Simulation summary

r2SCAN+rVV10 run on Te-I, interstitial B (B_i) finished: shortest B–Te bond length, q = +1 = 2.20 Å, shortest B–Te bond length, q = 0 = 2.21 Å, shortest B–Te bond length, q = -1 = 2.23 Å